a Si dangling bond (backed by three O) near the interface of SiO2 on Si0.75Ge0.25(001) strained to Si, 3.6 Å into the amorphous SiO2 from interface 2, total charge 0, reaction: Si• + HF → Si-F + H | r2SCAN+rVV10 + transition-state theory with a kT/h prefactor (remark: one path at one site in one model; the released atom ends up bonded, not free; not checked against measurements) | log10 of the ZPE-corrected forward rate constant in s⁻¹ at 125 °C 2.4 | log10 of the ZPE-corrected forward rate constant in s⁻¹ at 400 °C 6.9
V_O near the a-SiO₂/a-InGaZnO₄ interface, model 2, 1.8 Å into the amorphous SiO2 from interface 1, total charge 0, reaction: Si-Si + NH3 → Si-NH2 + H-Si | HISS + transition-state theory with a kT/h prefactor (remark: one path at one site in one model; may include a change elsewhere in the stack; more than one step, with one saddle converged; not checked against measurements) | log10 of the ZPE-corrected forward rate constant in s⁻¹ at 125 °C 7.1 | log10 of the ZPE-corrected forward rate constant in s⁻¹ at 400 °C 9.7 | log10 of the ZPE-corrected reverse rate constant in s⁻¹ at 125 °C -26.1 | log10 of the ZPE-corrected reverse rate constant in s⁻¹ at 400 °C -9.9
Si dangling bond (back-bonded to two Ge and one O) near the HfO₂/SiO₂/Si₀.₇₅Ge₀.₂₅(001) interface with Si₀.₇₅Ge₀.₂₅ strained to Si, 0.4 Å into the Si0.75Ge0.25 from interface 4, the lower (001) face of Si0.75Ge0.25 against SiO2, total charge 0, reaction: Si• + H2O → Si-OH + H | RPBE + transition-state theory with a kT/h prefactor (remark: one path at one site in one model; the released atom ends up bonded, not free; not checked against measurements) | log10 of the ZPE-corrected forward rate constant in s⁻¹ at 125 °C -5.6 | log10 of the ZPE-corrected forward rate constant in s⁻¹ at 400 °C 2.2
near-interfacial V_O in Si₀.₅Ge₀.₅(001)/SiO₂/HfO₂ (Si₀.₅Ge₀.₅ pseudomorphic to Si), 0.3 Å into the Si0.5Ge0.5 from interface 1, the upper (001) face of Si0.5Ge0.5 against SiO2, total charge 0, reaction: Si-Si + H2 → Si-H + H-Si | RPBE + transition-state theory with a kT/h prefactor (remark: one path at one site in one model; not checked against measurements) | log10 of the ZPE-corrected forward rate constant in s⁻¹ at 125 °C -17.3 | log10 of the ZPE-corrected forward rate constant in s⁻¹ at 400 °C -4.7 | log10 of the ZPE-corrected reverse rate constant in s⁻¹ at 125 °C -3.5 | log10 of the ZPE-corrected reverse rate constant in s⁻¹ at 400 °C 3.5
V_O near the a-Al₂O₃/a-In₃GaZn₂O₈ interface, 6.7 Å into the amorphous In3GaZn2O8 from interface 2, total charge +1, reaction: H in the O vacancy → the vacancy + H on a nearby anion | HSE06 + transition-state theory with a kT/h prefactor (remark: one path at one site in one model; not checked against measurements) | log10 of the ZPE-corrected forward rate constant in s⁻¹ at 125 °C 7.7 | log10 of the ZPE-corrected forward rate constant in s⁻¹ at 400 °C 10.1
Si4O5N2 on Si(001), Si dangling bond (backed by three Si, a model of the Pb1 centre) near the interface, 1.0 Å into the Si from interface 2, total charge 0, reaction: Si• + H2 → Si-H + H | LC-ωPBE + transition-state theory with a kT/h prefactor (remark: one path at one site in one model; the released atom ends up bonded, not free; the same calculation in HSE06 missed its lab check) | log10 of the ZPE-corrected forward rate constant in s⁻¹ at 125 °C 0.2 | log10 of the ZPE-corrected forward rate constant in s⁻¹ at 400 °C 5.6 | log10 of the ZPE-corrected reverse rate constant in s⁻¹ at 125 °C 6.8 | log10 of the ZPE-corrected reverse rate constant in s⁻¹ at 400 °C 9.5
an N dangling bond (backed by two Si and one Ga) near the interface of Si3N4 on the polar faces of GaN, 1.1 Å into the amorphous Si3N4 from interface 1, the Ga face, (0001), of GaN against Si3N4, total charge 0, reaction: N• + H2 → N-H + H | RPBE + transition-state theory with a kT/h prefactor (remark: one path at one site in one model; the released atom ends up bonded, not free; not checked against measurements) | log10 of the ZPE-corrected forward rate constant in s⁻¹ at 125 °C 10.4 | log10 of the ZPE-corrected forward rate constant in s⁻¹ at 400 °C 11.7
•Si≡Si3 defect near the SiO₂/Si(001) interface, 0.7 Å into the Si from interface 2, total charge 0, reaction: Si-H → bare Si + H on a nearby anion | HSE06 + transition-state theory with a kT/h prefactor (remark: one path at one site in one model; this method missed its lab check) | log10 of the ZPE-corrected forward rate constant in s⁻¹ at 125 °C -17.1 | log10 of the ZPE-corrected forward rate constant in s⁻¹ at 400 °C -4.6
V_O near the a-Al₂O₃/a-SiO₂ interface, 1.2 Å into the amorphous Al2O3 from interface 1, total charge 0, reaction: the O vacancy + H2 → 2 H on its cations | HISS + transition-state theory with a kT/h prefactor (remark: one path at one site in one model; not checked against measurements) | log10 of the ZPE-corrected forward rate constant in s⁻¹ at 125 °C 9.9 | log10 of the ZPE-corrected forward rate constant in s⁻¹ at 400 °C 11.4 | log10 of the ZPE-corrected reverse rate constant in s⁻¹ at 125 °C -22.7 | log10 of the ZPE-corrected reverse rate constant in s⁻¹ at 400 °C -7.9
O vacancy near the interface of HfO₂ on SiO₂ on Si(001), 0.3 Å into the Si from interface 1, the upper (001) face of Si against SiO2, total charge 0, reaction: Si-Si + H2O → Si-OH + H-Si | RPBE + transition-state theory with a kT/h prefactor (remark: one path at one site in one model; not checked against measurements) | log10 of the ZPE-corrected forward rate constant in s⁻¹ at 125 °C -24.2 | log10 of the ZPE-corrected forward rate constant in s⁻¹ at 400 °C -8.8 | log10 of the ZPE-corrected reverse rate constant in s⁻¹ at 125 °C -4.3 | log10 of the ZPE-corrected reverse rate constant in s⁻¹ at 400 °C 3.0
trivalent Si (one dangling bond, neighbors Ge, O and Si) near the interface between SiO₂ and (001)-oriented Si₀.₅Ge₀.₅ epitaxially strained to Si, 0.7 Å into the Si0.5Ge0.5 from interface 2, total charge 0, reaction: Si-H → bare Si + H in a nearby bond | RPBE + transition-state theory with a kT/h prefactor (remark: one path at one site in one model; the same calculation in HSE06 missed its lab check) | log10 of the ZPE-corrected forward rate constant in s⁻¹ at 125 °C -19.7 | log10 of the ZPE-corrected forward rate constant in s⁻¹ at 400 °C -6.1 | log10 of the ZPE-corrected reverse rate constant in s⁻¹ at 125 °C 4.9 | log10 of the ZPE-corrected reverse rate constant in s⁻¹ at 400 °C 8.4
an O vacancy near the interface of Al2O3 on Al0.25Ga0.75N(0001), 0.8 Å into the amorphous Al2O3 from interface 1, the Ga face, (0001), of Al0.25Ga0.75N against Al2O3, total charge 0, reaction: the O vacancy + H2 → 2 H on its cations | HISS + transition-state theory with a kT/h prefactor (remark: one path at one site in one model; an end point may not be fully relaxed; more than one step, with one saddle converged; not checked against measurements) | log10 of the ZPE-corrected forward rate constant in s⁻¹ at 125 °C 5.2 | log10 of the ZPE-corrected forward rate constant in s⁻¹ at 400 °C 8.6
near-interface As dangling bond with two As-Ga back bonds in Al₂O₃/As-terminated GaAs(001), 0.7 Å into the GaAs from interface 1, the upper As-terminated (001) face of GaAs against Al2O3, total charge +1, reaction: As-H + H on an anion → bare As + H2 | HISS + transition-state theory with a kT/h prefactor (remark: one path at one site in one model; the bonds that change differ from those named; not checked against measurements) | log10 of the ZPE-corrected forward rate constant in s⁻¹ at 125 °C 10.3 | log10 of the ZPE-corrected forward rate constant in s⁻¹ at 400 °C 11.6 | log10 of the ZPE-corrected reverse rate constant in s⁻¹ at 125 °C -15.6 | log10 of the ZPE-corrected reverse rate constant in s⁻¹ at 400 °C -3.7
V_O near the a-HfO₂/a-Al₂O₃ interface, 0.1 Å into the amorphous Al2O3 from interface 1, total charge +1, reaction: H in the O vacancy → the vacancy + H on a nearby anion | HSE06 + transition-state theory with a kT/h prefactor (remark: one path at one site in one model; not checked against measurements) | log10 of the ZPE-corrected forward rate constant in s⁻¹ at 125 °C -17.1 | log10 of the ZPE-corrected forward rate constant in s⁻¹ at 400 °C -4.6 | log10 of the ZPE-corrected reverse rate constant in s⁻¹ at 125 °C 10.9 | log10 of the ZPE-corrected reverse rate constant in s⁻¹ at 400 °C 12.0
an O vacancy near the interface of amorphous HfO2 on amorphous InGa3Zn2O8, 5.5 Å into the amorphous HfO2 from interface 2, total charge +2, reaction: H in the O vacancy + H on a nearby anion → the vacancy + H2 | HSE06 + transition-state theory with a kT/h prefactor (remark: one path at one site in one model; not checked against measurements) | log10 of the ZPE-corrected forward rate constant in s⁻¹ at 125 °C -8.6 | log10 of the ZPE-corrected forward rate constant in s⁻¹ at 400 °C 0.4
a Si dangling bond (backed by two C and one N) near the interface of nitrided SiO2 on 4H-SiC(11-20), 0.6 Å into the 4H-SiC from interface 1, total charge 0, reaction: Si-H + H2O → Si-OH + H2 | HISS + transition-state theory with a kT/h prefactor (remark: one path at one site in one model; not checked against measurements) | log10 of the ZPE-corrected forward rate constant in s⁻¹ at 125 °C -1.3 | log10 of the ZPE-corrected forward rate constant in s⁻¹ at 400 °C 4.7 | log10 of the ZPE-corrected reverse rate constant in s⁻¹ at 125 °C -7.3 | log10 of the ZPE-corrected reverse rate constant in s⁻¹ at 400 °C 1.2